Ga2Ni5Fe(1 0 0) surface (I4/mmm), slab thickness = 3.7 Å by hybrid DFT (HSE06) -> net moment 0.9 μB/atom
Ti2CSb (R-3m) by rev-vdW-DF2 -> density of states within about 0.2 eV of the Fermi level 0.875 states/eV per atom, mean Fermi velocity 3.656 10⁵ m/s
Zr4CuC2N (R-3m), neutral Zr vacancy (3-fold site), 32-atom cell, from the pure elements by DFT (LDA) (remark: doubtful: it includes the strain energy of another functional's geometry) -> defect formation energy 4.9 eV
NpOI (P4/nmm), two-dimensional structure, 3L by rVV10+SOC (remark: doubtful) -> work function 3.8 eV